| formula | symmetry | theory | result |
|---|---|---|---|
| Bi2Mg4O9 | P-3c1 | HSE06 | net magnetic moment 0.00 μB/atom |
| Ca3Mn2O7 | Cmc21 | r2SCAN+U | density 4.28 g/cm³; energy above competing phases 5 meV/atom |